Simulation summary

Crystal, System, Method, Remark, Shortest bond length Si-O [Å], Longest bond length Si-O [Å], Bond length Si-O (to the adsorbate) [Å]
"dried amorphous SiO2, with strained, exposed Si and 1.4 free OH per nm²", "surface Si atom (bonded to 4 O, and to O of the adsorbate; 1.0 Å below the adsorbate-free surface's top heavy atom; one of 2 alike) beside intact adsorbed Si(nPr)(OMe)3, coverage 0.69 per nm²", r²SCAN+rVV10, "one small patch, and a learned potential made the glass; the surface is metastable, as it has a lower form", 1.66, 1.74, 1.87